DFT results

Fe2In3 (space group P-3m1), -1% biaxial strain in the (0001) plane by PET-OMat-S (machine-learned potential) -> strain energy 2.145 meV/atom, ⟨σ_∥⟩ (tension positive) -1.816 GPa
Nb4Mo2Co7 (space group R3m), +3.6% biaxial strain in the (0001) plane, other dimensions held by DFT (PBEsol) (remark: doubtful) -> strain energy 53.05 meV/atom
Nb4Mo8IrRh3 (space group Cm), +1.5% biaxial strain in the (001) plane by SevenNet-0 (machine-learned potential) -> strain energy 8.567 meV/atom, ⟨σ_∥⟩ (tension positive) 5.587 GPa
Ba4Hf3S10 (space group No. 139), +2.4% shear strain between [100] and [001] by DFT (PBEsol) -> strain energy 1.161 meV/atom, shear stress τ 0.611 GPa